Relaxed structures from a DFT study of a Si dangling bond (backed by two Ge and one Si) near the interface of HfO2/SiO2 on Si0.75Ge0.25(001) strained to Si

They can include metastable forms and reference structures, such as a clean host or a free molecule. Learned potentials proposed many of the starting structures, and made any amorphous part.

A reaction's end (Ge22H6Hf33O131Si100), relaxed in r2SCAN:
292
Lattice="10.8885 0 0 0 10.8885 0 1.0626 -0.3853 38.1647" pbc="T T T"
O 2.77 2.798 0.082
O 8.345 8.07 0.126
Si 4.02 3.845 0.242
Si 9.47 9.249 0.227
Si 1.561 1.734 0.336
Si 2.052 7.121 0.286
Si 4.108 9.457 0.339
Si 7.188 6.963 0.408
Si 7.416 1.724 0.546
Si 9.024 3.471 0.513
Si 0.259 8.133 1.505
Ge 2.803 0.073 1.585
Si 5.608 2.729 1.645
Si 3.047 5.509 1.637
Si 8.464 -0.009 1.669
Ge 8.244 5.339 1.732
Ge 5.587 8.173 1.653
Ge 10.891 2.717 1.755
Si 9.785 6.757 2.935
Si 4.242 1.37 2.997
Ge 1.51 4.194 2.974
Si 1.493 9.521 2.992
Ge 7.001 9.571 3.024
Si 6.862 4.062 3.15
Si 4.313 6.796 3.119
Si 9.724 1.261 3.185
Si 5.583 0.021 4.399
Ge 2.876 2.74 4.38
Si 8.309 2.692 4.434
Si 0.168 5.488 4.428
Ge 8.395 8.114 4.366
Si 2.887 8.19 4.379
Si 5.614 5.455 4.53
Si 0.224 10.83 4.49
Si 1.549 1.358 5.823
Si 6.947 1.351 5.77
Si 4.217 4.097 5.803
Si 9.703 4.078 5.781
Si 1.535 6.835 5.754
Si 7.016 6.804 5.838
Si 4.256 9.53 5.789
Si 9.715 9.495 5.789
Ge 8.328 -0.017 7.148
Si 2.935 0.03 7.178
Ge 5.579 2.704 7.154
Si 11.061 2.721 7.174
Si 8.383 5.45 7.183
Ge 2.871 5.474 7.176
Ge 11.046 8.128 7.18
Si 5.633 8.176 7.178
Si 9.705 1.354 8.538
Si 4.264 1.357 8.598
Si 1.511 4.093 8.561
Ge 6.97 4.102 8.552
Si 4.288 6.806 8.557
Si 9.697 6.781 8.608
Si 6.981 9.52 8.574
Ge 1.542 9.551 8.553
Si 5.664 0.015 9.944
Si 11.01 -0.012 9.92
Si 2.92 2.781 9.911
Ge 8.329 2.683 9.961
Si 11.068 5.434 9.963
Si 5.605 5.454 9.954
Ge 2.938 8.164 9.967
Si 8.336 8.169 9.953
Si 1.527 1.381 11.142
Si 9.674 4.098 11.296
Si 1.536 6.794 11.338
Si 6.959 6.815 11.298
Si 4.347 9.549 11.3
Si 6.975 1.328 11.409
Si 4.283 4.1 11.367
Si 9.67 9.53 11.363
Ge 2.933 0.094 12.52
Ge 11.032 2.645 12.556
Si 2.953 5.521 12.713
Ge 8.308 5.461 12.704
Si 11.072 8.169 12.692
Si 8.312 -0.038 12.81
Si 5.635 2.718 12.773
Ge 5.658 8.178 12.759
Ge 1.54 4.058 13.894
Si 1.621 9.583 13.89
Si 4.263 1.316 14.087
Si 9.746 1.305 14.078
Si 9.72 6.835 14.086
Si 6.96 4.088 14.172
Si 4.213 6.896 14.197
Ge 7.011 9.509 14.361
Si 2.62 2.49 15.241
Si 10.897 5.2 15.241
Si 0.525 0.166 15.315
Si 8.691 2.957 15.329
Si 3.236 8.755 15.364
Si 5.031 10.403 15.413
Si 5.818 5.746 15.458
Si 8.232 7.819 15.635
O 1.547 1.367 15.76
O 9.795 4.09 15.811
O 7.043 6.736 15.901
H 0.779 5.811 16.345
O 3.058 3.295 16.583
O 8.157 2.183 16.669
O 11.168 10.235 16.723
H 5.267 -0.053 16.821
O 2.454 8.634 16.836
O 5.095 5.398 16.88
O 8.882 8.061 17.131
Si 1.257 9.35 17.691
Si 2.587 3.367 18.127
O 6.468 3.548 18.062
Si 7.849 2.709 18.167
O 1.061 3.96 18.238
O 10.019 5.894 18.167
Si 5.302 4.646 18.285
Si 9.772 7.484 18.367
O 11.203 8.236 18.393
O 2.68 1.886 18.744
O 9.22 3.451 18.663
O 3.817 4.206 18.805
Si 10.496 4.475 18.811
O 1.946 10.25 18.848
O 7.44 1.49 19.123
O 5.936 5.577 19.453
Si 2.059 0.745 19.685
O 8.99 7.726 19.799
O 0.56 1.274 20.05
O 6.665 10.063 20.142
Si 7.528 0.54 20.411
O 10.727 4.725 20.382
O 9.123 0.251 20.6
O 2.921 0.561 21.036
Si 6.386 5.184 20.962
Si 10.385 1.028 21.215
O 7.831 4.528 21.232
Si 9.194 7.985 21.389
Hf 5.999 8.792 21.471
O 5.286 4.149 21.594
O 6.385 6.655 21.671
O 10.367 8.947 21.743
O 7.072 1.209 21.801
O 3.253 5.75 21.822
Hf 9.715 4.458 21.987
O 4.148 8.224 22.044
O 10.027 2.411 22.061
O 9.323 6.575 22.243
O 7.856 8.567 22.22
O 2.852 3.134 22.323
Si 3.89 4.357 22.348
O 1.549 7.688 22.309
O 11.04 0.274 22.495
Si 3.013 7.177 22.529
O 5.39 10.272 22.732
Hf 3.148 1.026 22.943
O 11.293 4.809 23.302
Hf 0.692 9.227 23.281
O 2.583 9.947 23.448
Hf 7.582 6.631 23.492
Hf 6.578 0.845 23.688
O 4.904 1.954 23.736
O 1.591 1.806 23.891
O 3.842 4.591 24.006
O 6.47 5.001 23.974
Hf 10.435 1.533 24.115
O 8.86 4.859 24.111
O 8.409 1.975 24.162
O 3.346 7.198 24.204
O 5.88 7.609 24.199
Hf 1.846 3.821 24.327
Hf 4.439 9.186 24.28
O 11.464 7.822 24.817
Hf 10.433 6.027 24.888
O 8.735 7.449 24.942
O 10.637 10.595 24.89
O 6.222 10.142 25.044
Hf 5.04 5.916 25.139
O 3.717 0.332 25.208
Hf 7.505 3.601 25.167
O 11.001 3.069 25.414
O 1.382 5.474 25.623
O 6.581 1.666 25.699
Hf 4.543 2.195 25.871
O 2.718 3.006 26.055
O 5.59 4.006 26.087
Hf 2.157 7.311 26.166
O 3.716 8.767 26.184
O 6.706 6.265 26.474
O 3.762 6.018 26.665
O 8.607 9.766 26.677
O 9.795 5.992 26.765
Hf 6.823 -0.245 26.905
Hf 8.305 7.581 26.934
Hf 10.525 10.417 26.944
O 1.457 0.772 27.001
O 1.281 9.115 27.022
O 8.001 3.751 27.059
Hf 3.021 10.471 27.052
O 9.927 1.45 27.185
Hf 0.943 2.712 27.311
O 4.692 0.888 27.503
O 6.499 8.809 27.696
Hf 6.516 4.911 28.043
O 1.947 6.899 28.228
O 9.976 7.94 28.178
O 7.271 1.133 28.339
O 10.393 3.912 28.358
Hf 8.882 2.491 28.53
O 2.245 3.786 28.476
O 4.91 3.669 28.608
Hf 3.384 5.466 28.647
O 8.027 6.167 28.703
Hf 9.959 5.851 28.908
O 5.232 6.385 28.998
O 2.766 9.724 29.015
O 10.621 10.331 29.028
Hf 0.835 8.508 29.133
Hf 5.607 1.883 29.355
O 0.924 1.864 29.5
Hf 5.788 8.321 29.525
O 7.303 3.463 29.557
O 5.424 10.484 29.798
O 3.736 1.51 30.043
O 11.071 6.933 30.274
O 9.279 1.873 30.427
Hf 2.356 2.963 30.357
O 2.91 5.106 30.535
O 7.405 8.205 30.508
Hf 10.9 0.485 30.739
Hf 3.619 10.37 30.651
O 9.543 4.66 30.9
O 4.411 8.465 31.004
O 0.914 9.359 31.042
O 5.853 2.502 31.394
Hf 7.934 3.234 31.548
O 1.949 0.864 31.744
O 1.057 3.685 31.814
Si 10.577 4.498 32.123
Si 7.724 8.406 32.078
O 3.505 3.379 32.227
O 7.076 4.922 32.213
Hf 11.175 7.864 32.298
O 9.887 0.088 32.438
O 2.406 7.207 32.386
O 9.182 7.849 32.366
O 7.465 9.951 32.449
Hf 2.515 5.183 32.607
Si 4.836 2.601 32.671
O 7.809 1.698 32.781
O 11.24 5.809 32.786
O 3.225 9.838 32.804
O 6.507 7.587 32.884
O 4.264 1.117 33.038
Hf 4.084 7.955 33.049
Si 8.409 0.239 33.077
Si 2.754 0.469 33.126
O 4.736 5.944 33.085
O 9.755 3.587 33.224
Si 6.386 5.934 33.229
O 5.435 3.316 34.01
O 11.235 8.688 34.106
O 1.924 0.749 34.446
O 2.475 5.244 34.572
O 7.212 5.837 34.633
O 8.252 0.039 34.697
Si 9.97 3.405 34.888
O 3.445 7.699 34.919
O 11.511 2.865 35.203
O 8.763 2.476 35.388
O 9.306 7.428 35.406
O 3.472 2.525 35.475
Si 5.104 2.772 35.532
O 9.646 4.884 35.453
Si 10.788 8.124 35.541
O 6.174 1.533 35.648
Si 1.948 1.921 35.576
Si 8.495 6.04 35.617
Si 2.531 6.516 35.563
Si 7.788 1.208 35.716
O 1.001 6.982 35.932
O 5.438 3.746 36.798
O 10.809 9.192 36.791
O 1.849 1.226 37.033
O 3.059 5.96 36.995
O 7.848 5.981 37.103
O 8.09 0.742 37.22
H 10.382 3.21 37.249
H 5.842 9.671 37.321
H 11.421 5.649 37.35
H 1.648 4.69 37.644
O 4.057 7.992 37.998
O 11.745 5.061 38.053

A reaction's end (Ge22H6Hf33O131Si100), relaxed in r2SCAN:
292
Lattice="10.8885 0 0 0 10.8885 0 1.0626 -0.3853 38.1647" pbc="T T T"
O 2.8 2.766 0.085
O 8.339 8.142 0.142
Si 4.006 3.855 0.235
Si 9.498 9.283 0.206
Si 1.544 1.756 0.312
Si 1.996 7.061 0.303
Si 4.059 9.4 0.29
Si 7.2 7.016 0.389
Si 7.518 1.807 0.505
Si 9.174 3.601 0.589
Ge 2.797 0.065 1.534
Si 0.245 8.142 1.515
Si 8.518 0.049 1.646
Si 5.656 2.761 1.606
Ge 5.584 8.196 1.636
Si 3.058 5.506 1.653
Ge 0.078 2.739 1.829
Ge 8.265 5.419 1.767
Si 4.277 1.371 2.941
Ge 1.564 4.211 3.03
Si 9.794 6.803 2.979
Si 1.516 9.526 2.983
Ge 7.02 9.617 2.982
Si 6.886 4.083 3.143
Si 4.333 6.809 3.113
Si 9.754 1.279 3.207
Si 5.602 0.042 4.378
Ge 2.937 2.736 4.379
Si 8.33 2.715 4.438
Si 0.189 5.51 4.445
Si 2.908 8.201 4.377
Ge 8.398 8.17 4.37
Si 5.638 5.473 4.527
Si 0.252 10.835 4.494
Si 1.583 1.369 5.817
Si 6.961 1.369 5.764
Si 4.253 4.108 5.806
Si 9.722 4.097 5.789
Si 7.034 6.831 5.833
Si 1.557 6.856 5.764
Si 4.28 9.548 5.778
Si 9.734 9.521 5.801
Si 2.96 0.043 7.177
Ge 8.345 0.009 7.151
Si 0.2 2.734 7.169
Ge 5.606 2.72 7.163
Ge 2.894 5.484 7.173
Si 8.401 5.474 7.183
Ge 11.064 8.146 7.188
Si 5.649 8.195 7.176
Si 9.727 1.374 8.538
Si 4.285 1.371 8.599
Si 1.533 4.106 8.56
Ge 6.994 4.122 8.556
Si 4.307 6.821 8.556
Si 9.716 6.798 8.613
Si 7 9.536 8.573
Ge 1.564 9.569 8.555
Si 5.682 0.029 9.946
Si 11.028 0.003 9.921
Si 2.938 2.794 9.912
Ge 8.352 2.702 9.964
Si 11.086 5.446 9.964
Si 5.623 5.47 9.956
Ge 2.955 8.176 9.968
Si 8.352 8.184 9.955
Si 1.544 1.397 11.145
Si 9.694 4.113 11.301
Si 1.553 6.806 11.339
Si 6.976 6.83 11.301
Si 4.365 9.562 11.301
Si 6.993 1.343 11.409
Si 4.3 4.113 11.369
Si 9.687 9.544 11.364
Ge 2.949 0.106 12.521
Ge 11.048 2.658 12.561
Si 2.967 5.532 12.716
Ge 8.324 5.474 12.707
Si 11.087 8.18 12.693
Si 8.328 -0.025 12.811
Si 5.652 2.73 12.774
Ge 5.673 8.19 12.762
Ge 1.555 4.071 13.9
Si 1.637 9.594 13.888
Si 4.279 1.328 14.089
Si 9.76 1.316 14.08
Si 9.735 6.847 14.091
Si 6.975 4.099 14.175
Si 4.228 6.909 14.198
Ge 7.026 9.522 14.364
Si 2.632 2.499 15.245
Si 10.91 5.21 15.248
Si 0.536 0.173 15.314
Si 8.702 2.965 15.335
Si 3.248 8.765 15.366
Si 5.044 10.415 15.415
Si 5.829 5.755 15.461
Si 8.244 7.83 15.639
O 1.56 1.372 15.757
O 9.808 4.098 15.813
O 7.054 6.746 15.9
H 0.791 5.82 16.352
O 3.064 3.299 16.59
O 8.167 2.188 16.671
O 11.177 10.239 16.719
H 5.281 -0.041 16.823
O 2.462 8.641 16.835
O 5.103 5.407 16.88
O 8.892 8.07 17.134
Si 1.265 9.356 17.692
Si 2.589 3.373 18.134
O 6.468 3.548 18.053
Si 7.851 2.712 18.17
O 1.062 3.965 18.24
O 10.025 5.9 18.168
Si 5.306 4.65 18.285
Si 9.779 7.489 18.372
O 11.211 8.242 18.392
O 9.22 3.459 18.662
O 2.681 1.894 18.754
O 3.821 4.215 18.805
Si 10.497 4.481 18.816
O 1.955 10.258 18.845
O 7.439 1.497 19.128
O 5.944 5.575 19.452
Si 2.061 0.749 19.692
O 8.994 7.73 19.8
O 0.559 1.271 20.054
O 6.66 10.065 20.144
Si 7.524 0.541 20.416
O 10.726 4.727 20.387
O 9.121 0.251 20.599
O 2.922 0.56 21.041
Si 6.384 5.184 20.965
Si 10.382 1.026 21.218
O 7.828 4.525 21.234
Si 9.192 7.985 21.393
Hf 5.994 8.794 21.476
O 5.281 4.15 21.592
O 6.382 6.656 21.671
O 10.364 8.946 21.746
O 7.069 1.206 21.808
O 3.247 5.748 21.821
Hf 9.712 4.455 21.992
O 4.143 8.221 22.038
O 10.024 2.41 22.062
O 9.319 6.573 22.244
O 7.853 8.567 22.22
O 2.85 3.13 22.324
Si 3.885 4.356 22.349
O 1.544 7.687 22.311
O 11.034 0.272 22.499
Si 3.009 7.176 22.528
O 5.384 10.271 22.737
Hf 3.147 1.024 22.951
O 11.289 4.805 23.304
Hf 0.689 9.225 23.286
Hf 7.578 6.63 23.495
O 2.58 9.945 23.451
Hf 6.575 0.841 23.697
O 4.901 1.951 23.745
O 1.586 1.803 23.892
O 3.836 4.591 24.006
O 6.466 4.999 23.973
Hf 10.431 1.529 24.121
O 8.856 4.856 24.11
O 8.404 1.972 24.165
O 3.343 7.198 24.204
O 5.875 7.608 24.198
Hf 1.842 3.818 24.331
Hf 4.434 9.185 24.287
O 11.46 7.819 24.82
Hf 10.427 6.024 24.89
O 8.729 7.447 24.944
O 10.631 10.59 24.895
Hf 5.035 5.913 25.14
O 6.216 10.138 25.051
O 3.713 0.328 25.215
Hf 7.499 3.598 25.169
O 10.996 3.063 25.416
O 1.377 5.47 25.623
O 6.578 1.661 25.707
Hf 4.539 2.189 25.882
O 2.714 3.001 26.056
O 5.585 4.002 26.084
Hf 2.152 7.306 26.168
O 3.711 8.762 26.188
O 6.7 6.258 26.473
O 3.757 6.013 26.665
O 8.596 9.762 26.681
O 9.787 5.985 26.762
Hf 6.811 -0.255 26.917
Hf 8.295 7.577 26.938
O 1.451 0.764 27.004
O 1.276 9.109 27.026
Hf 10.515 10.409 26.951
O 7.995 3.745 27.06
Hf 3.014 10.463 27.061
O 9.921 1.442 27.19
Hf 0.936 2.704 27.313
O 4.69 0.875 27.51
O 6.489 8.799 27.705
Hf 6.508 4.902 28.044
O 1.941 6.891 28.229
O 9.971 7.938 28.172
O 7.266 1.122 28.349
O 10.39 3.903 28.351
Hf 8.876 2.487 28.536
O 2.239 3.779 28.476
O 4.903 3.65 28.601
Hf 3.376 5.46 28.649
O 8.019 6.164 28.695
Hf 9.952 5.844 28.904
O 5.225 6.37 28.998
O 2.763 9.711 29.022
O 10.615 10.326 29.034
Hf 0.83 8.504 29.134
Hf 5.6 1.873 29.36
O 0.924 1.851 29.503
Hf 5.768 8.308 29.537
O 7.295 3.457 29.558
O 5.414 10.462 29.808
O 3.732 1.49 30.053
O 11.064 6.929 30.269
O 9.278 1.876 30.433
Hf 2.357 2.952 30.352
O 2.919 5.096 30.539
O 7.392 8.189 30.506
Hf 10.896 0.479 30.748
Hf 3.614 10.346 30.668
O 9.527 4.676 30.857
O 4.396 8.443 31.027
O 0.91 9.351 31.044
O 5.842 2.506 31.391
Hf 7.928 3.23 31.555
O 1.941 0.846 31.766
O 1.041 3.689 31.776
Si 10.561 4.503 32.077
Si 7.703 8.393 32.078
O 3.482 3.357 32.236
O 7.068 4.921 32.218
Hf 11.156 7.858 32.292
O 9.865 0.078 32.434
O 2.38 7.195 32.406
O 9.163 7.837 32.365
O 7.446 9.94 32.444
Hf 2.495 5.165 32.609
Si 4.823 2.588 32.668
O 7.784 1.686 32.778
O 11.222 5.8 32.769
O 3.222 9.818 32.829
O 6.48 7.581 32.879
O 4.266 1.098 33.034
Si 8.387 0.227 33.073
Si 2.754 0.45 33.142
O 4.707 5.927 33.08
Hf 4.043 7.932 33.098
O 9.725 3.582 33.155
Si 6.355 5.931 33.22
O 5.432 3.312 33.999
O 11.227 8.711 34.086
O 1.958 0.701 34.486
O 2.437 5.185 34.576
O 7.145 5.859 34.645
O 8.218 0.026 34.695
Si 10.003 3.426 34.826
O 11.554 2.861 34.998
O 3.399 7.603 34.967
O 8.864 2.431 35.338
O 9.588 4.922 35.311
O 9.259 7.489 35.359
Si 1.942 1.946 35.541
O 3.484 2.508 35.464
Si 5.101 2.792 35.526
Si 10.763 8.134 35.51
Si 8.472 6.087 35.563
Si 2.432 6.437 35.592
Si 7.829 1.23 35.701
O 6.222 1.6 35.687
O 11.794 6.936 35.881
O 5.37 3.801 36.787
O 10.832 9.198 36.769
O 1.798 1.307 37.029
O 2.818 5.864 37.073
O 7.87 6.073 37.074
O 8.17 0.787 37.209
H 7.501 3.786 37.18
H 11.034 4.656 37.189
H 5.777 9.589 37.249
O 10.819 3.722 37.284
H 8.171 3.525 37.356
O 4.023 7.901 37.975

A reaction's end (Ge22H6Hf33O131Si100), relaxed in r2SCAN:
292
Lattice="10.8885 0 0 0 10.8885 0 1.0626 -0.3853 38.1647" pbc="T T T"
O 2.917 2.61 0.079
O 8.331 8.067 0.146
Si 4.069 3.762 0.22
Si 9.464 9.236 0.214
Si 1.619 1.635 0.277
Si 2.027 7.05 0.304
Si 4.094 9.375 0.315
Si 7.203 6.932 0.404
Si 7.461 1.72 0.509
Si 9.059 3.494 0.552
Si 0.245 8.101 1.5
Ge 2.819 0.001 1.581
Si 5.665 2.708 1.643
Si 3.065 5.432 1.609
Ge 5.593 8.129 1.641
Si 8.495 -0.011 1.657
Ge 0.079 2.679 1.699
Ge 8.273 5.348 1.769
Si 4.277 1.323 2.969
Ge 1.536 4.151 2.969
Si 9.806 6.746 2.965
Si 1.514 9.465 2.991
Ge 7.009 9.557 2.995
Si 4.321 6.743 3.097
Si 9.767 1.256 3.158
Si 6.898 4.036 3.163
Si 5.604 -0.008 4.392
Ge 2.911 2.697 4.362
Si 8.348 2.664 4.432
Si 0.198 5.452 4.426
Si 2.907 8.138 4.375
Ge 8.401 8.111 4.361
Si 5.629 5.425 4.525
Si 0.245 10.802 4.47
Si 1.575 1.325 5.808
Si 6.973 1.321 5.761
Si 4.238 4.061 5.795
Si 9.729 4.052 5.783
Si 1.559 6.798 5.758
Si 7.03 6.783 5.828
Si 4.276 9.495 5.776
Si 9.733 9.48 5.782
Ge 8.349 -0.04 7.148
Ge 5.604 2.675 7.145
Si 2.956 -0.002 7.167
Si 0.201 2.691 7.166
Ge 2.894 5.438 7.176
Si 8.402 5.428 7.174
Ge 11.064 8.103 7.17
Si 5.651 8.15 7.173
Si 9.728 1.332 8.534
Ge 6.989 4.079 8.544
Ge 1.561 9.526 8.545
Si 4.284 1.329 8.588
Si 1.532 4.063 8.559
Si 4.308 6.78 8.553
Si 9.715 6.76 8.601
Si 7 9.495 8.57
Si 5.682 -0.009 9.939
Si 11.03 -0.037 9.916
Si 2.942 2.753 9.907
Si 8.354 8.145 9.95
Ge 8.349 2.663 9.955
Si 5.626 5.43 9.95
Si 11.085 5.411 9.957
Ge 2.955 8.14 9.961
Si 1.546 1.357 11.14
Si 9.691 4.078 11.293
Si 1.554 6.772 11.332
Si 6.977 6.792 11.296
Si 4.364 9.528 11.295
Si 6.992 1.308 11.403
Si 4.302 4.077 11.364
Si 9.688 9.508 11.359
Ge 2.951 0.073 12.519
Ge 11.049 2.624 12.551
Ge 8.325 5.44 12.704
Si 2.97 5.501 12.709
Si 11.091 8.147 12.688
Si 8.33 -0.058 12.805
Si 5.654 2.698 12.771
Ge 5.674 8.157 12.754
Ge 1.555 4.04 13.888
Si 1.636 9.564 13.888
Si 4.28 1.3 14.087
Si 9.759 1.287 14.075
Si 9.737 6.818 14.085
Si 6.974 4.07 14.173
Si 4.227 6.881 14.194
Ge 7.026 9.491 14.355
Si 2.634 2.477 15.24
Si 10.914 5.182 15.239
Si 0.538 0.149 15.311
Si 8.705 2.939 15.331
Si 3.25 8.741 15.366
Si 5.048 10.386 15.41
Si 5.831 5.732 15.457
Si 8.248 7.804 15.633
O 1.563 1.349 15.75
O 9.812 4.072 15.805
O 7.061 6.718 15.894
H 0.797 5.791 16.342
O 3.06 3.287 16.581
O 8.174 2.169 16.673
O 11.181 10.222 16.718
H 5.29 -0.072 16.817
O 2.47 8.63 16.84
O 5.1 5.397 16.876
O 8.895 8.055 17.126
Si 1.27 9.344 17.695
O 6.483 3.553 18.041
Si 2.593 3.362 18.128
Si 7.859 2.707 18.167
O 1.07 3.96 18.241
O 10.026 5.891 18.162
Si 5.313 4.643 18.282
Si 9.782 7.48 18.369
O 11.216 8.227 18.389
O 2.682 1.881 18.741
O 9.23 3.449 18.661
O 3.829 4.197 18.8
Si 10.504 4.475 18.816
O 1.951 10.249 18.851
O 7.435 1.499 19.127
O 5.944 5.573 19.45
Si 2.059 0.745 19.691
O 9.001 7.731 19.796
O 0.56 1.275 20.05
O 6.66 10.073 20.149
Si 7.525 0.549 20.418
O 10.729 4.731 20.385
O 9.121 0.263 20.601
O 2.92 0.569 21.041
Si 6.387 5.196 20.966
Si 10.384 1.039 21.218
O 7.832 4.539 21.235
Si 9.199 7.998 21.388
Hf 5.994 8.808 21.486
O 5.285 4.165 21.599
O 6.385 6.67 21.665
O 10.371 8.961 21.739
O 7.07 1.221 21.806
O 3.252 5.766 21.828
Hf 9.716 4.471 21.994
O 4.139 8.24 22.031
O 10.028 2.425 22.059
O 9.326 6.589 22.243
O 7.861 8.58 22.217
O 2.853 3.149 22.325
O 1.544 7.7 22.321
Si 3.889 4.373 22.354
O 11.037 0.288 22.5
Si 3.012 7.194 22.533
O 5.381 10.293 22.74
Hf 3.149 1.041 22.949
O 11.292 4.824 23.305
Hf 0.691 9.244 23.287
Hf 7.584 6.652 23.494
O 2.581 9.963 23.455
Hf 6.577 0.863 23.695
O 4.902 1.973 23.741
O 1.591 1.822 23.893
O 3.84 4.609 24.012
O 6.469 5.025 23.978
Hf 10.435 1.55 24.121
O 8.86 4.878 24.111
O 8.408 1.994 24.163
O 3.349 7.221 24.209
O 5.878 7.634 24.188
Hf 1.843 3.838 24.334
Hf 4.435 9.211 24.296
O 11.462 7.845 24.828
Hf 10.432 6.048 24.891
O 8.731 7.47 24.944
O 10.636 10.612 24.894
O 6.226 10.162 25.049
Hf 5.038 5.939 25.142
O 3.72 0.347 25.217
Hf 7.502 3.621 25.169
O 11 3.085 25.416
O 1.38 5.495 25.625
O 6.581 1.688 25.702
Hf 4.54 2.217 25.874
O 2.716 3.025 26.06
O 5.588 4.028 26.086
Hf 2.157 7.33 26.175
O 3.718 8.786 26.198
O 6.695 6.299 26.479
O 3.76 6.034 26.669
O 8.606 9.784 26.682
O 9.79 6.017 26.764
Hf 6.827 -0.22 26.911
Hf 8.303 7.605 26.942
Hf 10.526 10.435 26.949
O 1.458 0.79 27.004
O 1.289 9.136 27.035
O 7.996 3.781 27.059
Hf 3.023 10.49 27.074
O 9.923 1.467 27.189
Hf 0.942 2.731 27.32
O 4.693 0.915 27.508
O 6.486 8.849 27.715
Hf 6.513 4.943 28.048
O 1.951 6.921 28.235
O 9.981 7.964 28.178
O 7.269 1.157 28.345
O 10.392 3.936 28.347
Hf 8.88 2.519 28.534
O 2.239 3.811 28.482
O 4.905 3.708 28.61
Hf 3.387 5.485 28.655
O 8.026 6.197 28.698
Hf 9.958 5.874 28.909
O 5.221 6.425 29.008
O 2.776 9.76 29.043
O 10.625 10.351 29.028
Hf 0.841 8.531 29.14
Hf 5.599 1.907 29.353
O 0.916 1.891 29.49
Hf 5.748 8.369 29.539
O 7.301 3.493 29.552
O 5.41 10.53 29.832
O 3.722 1.548 30.035
O 11.07 6.956 30.275
O 9.28 1.907 30.428
Hf 2.341 2.987 30.363
O 2.899 5.128 30.546
O 7.364 8.215 30.512
Hf 10.899 0.507 30.736
Hf 3.605 10.423 30.702
O 9.53 4.702 30.862
O 0.906 9.377 31.046
O 4.394 8.517 31.054
O 5.847 2.534 31.376
Hf 7.92 3.255 31.551
O 1.934 0.886 31.742
O 1.034 3.708 31.814
Si 10.552 4.529 32.093
Si 7.689 8.405 32.083
O 3.497 3.4 32.25
O 7.049 4.946 32.216
Hf 11.142 7.887 32.294
O 9.864 0.072 32.401
O 2.375 7.23 32.413
O 9.149 7.843 32.353
O 7.436 9.949 32.463
Hf 2.501 5.201 32.61
Si 4.833 2.603 32.658
O 7.791 1.69 32.757
O 11.211 5.828 32.781
O 6.473 7.597 32.897
O 3.157 9.865 32.872
O 4.261 1.101 32.951
Si 8.399 0.236 33.054
O 4.692 5.962 33.102
Hf 4.038 7.994 33.083
Si 2.719 0.523 33.163
O 9.674 3.607 33.151
Si 6.343 5.946 33.234
O 5.49 3.28 33.99
O 11.165 8.716 34.1
O 1.918 0.912 34.454
O 2.419 5.248 34.586
O 8.299 0.045 34.681
O 7.149 5.847 34.653
Si 9.884 3.397 34.815
O 3.407 7.691 34.965
O 11.343 2.763 35.141
O 3.555 2.463 35.426
O 8.646 2.537 35.369
O 9.608 4.892 35.376
O 9.237 7.447 35.407
Si 5.146 2.724 35.507
Si 10.721 8.143 35.529
O 6.175 1.458 35.645
Si 8.462 6.036 35.6
Si 2.437 6.536 35.558
Si 7.79 1.195 35.692
Si 1.949 2.062 35.681
O 11.817 7.008 35.917
O 5.475 3.703 36.786
H 2.494 4.355 36.807
O 10.757 9.205 36.787
O 1.931 3.542 36.903
O 1.941 1.038 36.988
O 2.892 5.905 37.015
H 11.91 3.854 37.055
O 7.867 5.933 37.111
O 8.139 0.739 37.195
H 10.389 3.567 37.33
H 5.812 9.582 37.285
O 4.045 7.893 37.986
